## Hf4AgN2 (Cmcm, No. 63)
r2SCAN results
R at λ = 450 nm: 47 %
R at λ = 550 nm: 47 %
R at λ = 633 nm: 49 %
R at λ = 650 nm: 50 %

## In4Sn3 (R-3m, No. 166)
r2SCAN results
DOS at E_F with SOC: 0.51 per eV per atom

## FeCo14Ge (P4/mmm, No. 123)
r2SCAN results
magnetization M: 1.7 μ_B/atom

## TiPd5 (Cmmm, No. 65)
r2SCAN results
ε_1 at 633 nm: -5.3
imaginary dielectric function ε_2(633 nm): 44

## La2Pd3Si (Fmmm, No. 69)
r2SCAN results
bare conduction-electron plasma energy E_p: 2.68 eV
minimum unscreened plasma energy over polarizations: 1.94 eV
lowest bulk plasmon energy: 11.21 eV
−ε_1/ε_2 at 633 nm: 0.34
solar absorptance of an opaque sample: 43 %
visible transmittance T_vis at a film thickness of 10 nm: 37 %

## NdPtSn (P-62m, No. 189)
r2SCAN results
bare conduction-electron plasma energy E_p: 2.53 eV
minimum unscreened plasma energy over polarizations: 2.01 eV
lowest bulk plasmon energy: 13.76 eV
solar absorptance of an opaque sample: 48 %
visible transmittance T_vis at a film thickness of 10 nm: 23 %
spectral width of the indefinite-permittivity range: 0.00 eV

## CuScZrS4 (Imma, No. 74)
r2SCAN results
shear modulus: 37.8 GPa
Young modulus: 98.8 GPa
Poisson's coefficient ν: 0.31
ρ: 3.85 g/cm3
modulus of hydrostatic compression: 84.8 GPa
universal anisotropic index: 0.25

## TiIrZnAl (F-43m, No. 216)
HSE06 results
calculated band gap E_g: 0.7 eV

## Ca2Bi10O17 (Cm)
r²SCAN+rVV10 shifted to the HSE06 gap results
RI (long-wavelength limit): 2.32
ε_inf: 5.40
refractive index at 589 nm: 2.49
long-wavelength birefringence: 0.086
optical birefringence at 589 nm: 0.103
energy at which direct absorption first reaches 1 per micrometre: 2.43 eV

## Ti5NbO12 (C2/m, No. 12)
r²SCAN+U results
d(log moment)/d(log volume): 1.98
modulus of hydrostatic compression: 219 GPa

## RbKTlCl3 (P21/m)
r²SCAN+rVV10 results
minimum thallium–chlorine bond distance d_min: 3.01 Å
minimum potassium–chlorine bond distance d_min: 3.10 Å
minimum rubidium–chlorine bond distance d_min: 3.28 Å

## Ni3PtO2(BO3)2 (C2/m)
HSE06 results
calculated minimum direct band gap: 3.68 eV
calculated electronic band gap E_g with SOC included: 3.62 eV